DFT results

InGaZnO4 in the amorphous phase, O atom (bonded to 3 In; 3.47 Å from the defect) at interstitial H (charge -1; as H on metal; nearest metals In at 1.9 Å, Ga at 2.0 Å, Zn at 2.6 Å, Ga at 3.1 Å and Zn at 3.4 Å) / LAK on r²SCAN geometries (remark: such values missed their lab check; a learned potential made the glass; usually not the lowest form at this charge) / nuclear quadrupole coupling constant C_Q of ¹⁷O 4.98 MHz
the aqueous equilibrium [Zn(C2H7NO)(H2O)4]²⁺ ⇌ [Zn(C2H7NO)(OH)(H2O)]⁺ + 2 H2O + H⁺, ligand, in any protonation state: ethanolamine / r²SCAN-D4/SMD//B3LYP-D4 with 12 explicit outer waters (remark: the same calculation in ωB97M-V/SMD missed its lab check; the method's mean absolute error on like measurements is 2.6 log units) / pKa value at 25 °C 9.1